Computed values

| compound | symmetry | system | functional | result |
|---|---|---|---|---|
| IrMgSb | F-43m, cubic | - | isotropic Eliashberg theory in r2SCAN | isotropic Eliashberg Tc 1.6 K |
| Ag3Bi2K2Rb | R-3m, rhombohedral | element: Rb | r2SCAN, harmonic | lowest Γ-point optical phonon frequency (r2SCAN, negative if imaginary) 47 1/cm; max. phonon frequency at q = 0 (r2SCAN, without NAC) 174 1/cm; minimum r2SCAN phonon frequency at cell-doubling zone-boundary points (negative if imaginary) 23 1/cm; r2SCAN most negative phonon frequency (0 if no imaginary modes) 0 1/cm; maximum phonon energy ħω_max (r²SCAN) 177 1/cm; average phonon frequency (r2SCAN) 80 1/cm |